Simulation summary

Crystal & Space group & System & Theory & Remark & Result \\
\hline
rutile CrO2 & - & (110) slab & RPBE & - & adsorption energy of H by RPBE -1.13 eV \\
tetragonal Ru6CrV4Te & I4/mmm & (001) slab, slab: large & RPBE & - & adsorption energy of H by RPBE 0.11 eV; adsorption energy of OOH by RPBE 4.56 eV; adsorption energy of H less that of OOH by RPBE -4.44 eV \\
orthorhombic CdPd5 & Cmmm & (131) slab & RPBE & - & adsorption energy of H by RPBE -0.48 eV; adsorption energy of S by RPBE -1.29 eV; adsorption energy of H less that of S by RPBE 0.80 eV \\
Ru3IrZnGa3 & R-3m & (11-20) surface & RPBE & - & adsorption energy of H by RPBE -0.47 eV; adsorption energy of OH by RPBE 0.18 eV; adsorption energy of H less that of OH by RPBE -0.65 eV \\
orthorhombic Ni3Sb & - & (010) slab & RPBE & - & adsorption energy of H by RPBE -0.61 eV; adsorption energy of S by RPBE -1.44 eV; adsorption energy of H less that of S by RPBE 0.83 eV \\
tetragonal Pd5Mg4Sb4 & P-4m2 & (100) slab & RPBE & - & adsorption energy of H by RPBE -0.15 eV \\
orthorhombic Cu2ZrAs2 & Pnma & (011) slab & RPBE & - & adsorption energy of H by RPBE 0.57 eV; adsorption energy of CO by RPBE -0.73 eV; adsorption energy of H less that of CO by RPBE 1.30 eV \\
Au8Ge5P11 & P1 & (100) surface, slab: large & RPBE & - & adsorption energy of H by RPBE -0.48 eV; adsorption energy of Cl by RPBE -0.39 eV; adsorption energy of H less that of Cl by RPBE -0.09 eV \\
hexagonal SnNi6Sb & P-6m2 & (10-10) slab, slab: large & RPBE & - & adsorption energy of H by RPBE -0.44 eV; adsorption energy of Cl by RPBE -0.59 eV; adsorption energy of H less that of Cl by RPBE 0.15 eV \\
hexagonal PtRhSb2 & P-6m2 & (10-10) slab, slab: large & RPBE & - & adsorption energy of H by RPBE -0.21 eV; adsorption energy of S by RPBE -0.14 eV; adsorption energy of H less that of S by RPBE -0.07 eV \\
L12 ZnPt3 & - & (111) slab & RPBE & - & adsorption energy of H by RPBE -0.35 eV; adsorption energy of CO by RPBE -1.53 eV; adsorption energy of H less that of CO by RPBE 1.18 eV \\
orthorhombic Zn11Ni8MgGe4 & Imm2 & - & RPBE & relaxed again to a volume 9% larger than its try's & adsorption energy of H by RPBE -0.47 eV; adsorption energy of OH by RPBE -0.73 eV \\
Pt5GaAs & P4/mmm & (001) surface & RPBE & - & adsorption energy of H by RPBE -0.24 eV \\
orthorhombic Nb5Cr7O24 & Cmm2 & (010) slab & RPBE & - & adsorption energy of H by RPBE -0.74 eV \\
orthorhombic Ta2SiB2 & Pmmn & (001) slab, slab: large & RPBE & - & adsorption energy of H by RPBE -0.25 eV \\
hexagonal PdSrAs & P63/mmc & (0001) slab & RPBE & - & adsorption energy of H by RPBE -0.34 eV \\